{"compound": "TiCrCl6", "system": "sheet", "method": "HSE06", "electron affinity [eV]": 4.6}
{"compound": "In4Al2As3Sb3", "space_group": "Cm", "method": "r2SCAN", "density [g/cm3]": 5.155, "mean nearest-neighbour distance [Å]": 2.630, "lattice constant a [Å]": 16.17, "length of lattice vector b [Å]": 4.359, "cell length c [Å]": 10.48, "angle between the a and c axes of the conventional cell [°]": 105.9}
{"compound": "Al8NAs4Sb3", "space_group": "P3m1", "method": "BLYP", "density of states within about 0.4 eV of the Fermi energy [states/eV per atom]": 0.072}
{"compound": "K2AgLuCl6", "space_group": "Fm-3m", "method": "PBE+D3", "atomic volume [Å³ per atom]": 29}
{"compound": "Sr2HfZrO6", "space_group": "Pmm2", "method": "PBEsol", "remark": "doubtful", "hole effective mass m_h* harmonically averaged over directions [m_e]": 1.511}
{"compound": "Ga3AlO6", "space_group": "Cm", "system": "+0.75% shear strain between [100] and [010]", "method": "PBEsol", "electron effective mass [m_e]": 0.27}
{"compound": "Hf2TiTaSi4", "space_group": "Pmmm", "system": "at 12 GPa", "method": "RPBE", "density of states within about 0.2 eV of the Fermi energy [states/eV per atom]": 0.473}
{"compound": "K3Cl2Br", "space_group": "I4/mmm", "system": "under uniaxial strain of +1% in the [110] direction", "method": "PBEsol", "atomic volume [Å³ per atom]": 32}